Calculated properties

4-atom Nb cluster on clean Si(100), p(2×2) asymmetric-dimer reconstruction, lowest form found, unreacted with the surface by rev-vdW-DF2 (remark: the same calculation in r2SCAN+rVV10 missed its lab check; an atom lies within the surface; may include a change of the surface itself; rests on an intact structure that is metastable against reacting with the surface; a cluster fell apart in this method; the flat form isn't level) → energy cost of dividing into two surface-bound clusters with 2 and 2 atoms 2.28 eV